{"formula": "NaLiTa2O4", "sg": "P-3m1", "xc": "r2SCAN meta-GGA", "enthalpy of formation [eV/atom]": -2.52}
{"formula": "Al2Ta6O11", "sg": "P-3m1", "xc": "r2SCAN meta-GGA", "enthalpy of formation [eV/atom]": -2.73}
{"formula": "Ag2CuO4", "sg": "P2_1/c", "xc": "r²SCANh", "enthalpy of formation [eV/atom]": -0.17}
{"formula": "CuTa3O8", "sg": "P-62m", "xc": "r²SCANh", "enthalpy of formation [eV/atom]": -2.71}
{"formula": "KBeN", "sg": "I4/mmm", "xc": "r2SCAN meta-GGA", "enthalpy of formation [eV/atom]": -0.56}
{"formula": "Ge3Se4", "sg": "R-3m", "xc": "optB86b-vdW", "enthalpy of formation [eV/atom]": -0.22}
{"formula": "Rb6MnInO6", "sg": "P-1", "xc": "r²SCAN+U", "enthalpy of formation [eV/atom]": -1.61}
{"formula": "Pt3Zn2Ga", "sg": "Pmmm", "xc": "optB86b-vdW", "enthalpy of formation [eV/atom]": -0.57}
{"formula": "Cu3Ga2RhO6", "sg": "P6_3/mcm", "xc": "r²SCAN+U", "enthalpy of formation [eV/atom]": -1.38}
{"formula": "Ta10Co10AlGe9", "sg": "P-4", "xc": "r2SCAN meta-GGA", "enthalpy of formation [eV/atom]": -0.43}
{"formula": "Ge(TeO3)2", "sg": "P2_1/c", "xc": "r²SCAN+rVV10", "enthalpy of formation [eV/atom]": -1.39}
{"formula": "Ni3PdZn4", "sg": "I4/mmm", "xc": "r2SCAN meta-GGA", "enthalpy of formation [eV/atom]": -0.30}
{"formula": "CoAu2AlO4", "sg": "P-3m1", "xc": "r2SCAN meta-GGA", "enthalpy of formation [eV/atom]": -1.51}
{"formula": "Ti7MnFe16Si8", "sg": "I4mm", "xc": "r2SCAN meta-GGA", "enthalpy of formation [eV/atom]": -0.42}
{"formula": "Os2GaGe2", "sg": "P-4c2", "xc": "r2SCAN meta-GGA", "enthalpy of formation [eV/atom]": 0.02}
{"formula": "Co4NiBe3GeSi", "sg": "R3m", "xc": "r2SCAN meta-GGA", "enthalpy of formation [eV/atom]": -0.34}
{"formula": "4H-indium(III) nitride", "experimental value": "InN (wurtzite, P63mc): formation enthalpy = -21 kJ/mol (298 K)", "xc": "r2SCAN meta-GGA", "enthalpy of formation [eV/atom]": -0.09}
{"formula": "SrBr2", "sg": "Pbca", "experimental value": "SrBr2 (P4/n): formation enthalpy = -716 kJ/mol (298 K)", "xc": "r2SCAN meta-GGA", "enthalpy of formation [eV/atom]": -2.42}
{"formula": "Cu(CO2)(BF4)", "sg": "C2", "xc": "r²SCAN+U+rVV10", "enthalpy of formation [eV/atom]": -2.05}
{"formula": "Mg13GeO12", "sg": "P6_3/mmc", "xc": "r2SCAN meta-GGA", "enthalpy of formation [eV/atom]": -2.73}
{"formula": "Cu2ZnGaSi2P3S3", "sg": "P3_1", "xc": "r²SCAN+rVV10", "enthalpy of formation [eV/atom]": -0.53}
{"formula": "MgIr2O4", "sg": "Fd-3m", "xc": "r2SCAN meta-GGA", "enthalpy of formation [eV/atom]": -1.20}
{"formula": "Hf7Ni3", "sg": "P6_3mc", "xc": "r2SCAN meta-GGA", "enthalpy of formation [eV/atom]": -0.28}
{"formula": "Ti3ON", "sg": "Imm2", "xc": "r2SCAN meta-GGA", "enthalpy of formation [eV/atom]": -1.94}
{"formula": "PtSi2", "sg": "Fm-3m", "xc": "r2SCAN meta-GGA", "enthalpy of formation [eV/atom]": -0.43}
{"formula": "Ta2Ni4Pt", "sg": "C2/m", "xc": "r2SCAN meta-GGA", "enthalpy of formation [eV/atom]": -0.39}
{"formula": "LuYMgS4", "sg": "Imma", "xc": "r2SCAN meta-GGA", "enthalpy of formation [eV/atom]": -2.17}
{"formula": "NaAuO2", "sg": "Cmcm", "xc": "r2SCAN meta-GGA", "enthalpy of formation [eV/atom]": -0.85}
{"formula": "TaOCl3", "sg": "P4_2/mnm", "experimental value": "TaOCl3 (phase not stated): formation enthalpy = -213.3 kcal/mol (298 K)", "xc": "r²SCAN+rVV10", "enthalpy of formation [eV/atom]": -2.08}
{"formula": "MgZr2H6", "sg": "R-3m", "xc": "DFT (PBEsol)", "enthalpy of formation [eV/atom]": -0.55}
{"formula": "Cu7Pd2Te12", "sg": "P-31m", "xc": "r²SCAN+rVV10", "enthalpy of formation [eV/atom]": -0.08}
{"formula": "Cs3VTe3S", "sg": "Pnma", "xc": "r²SCAN+rVV10", "enthalpy of formation [eV/atom]": -1.10}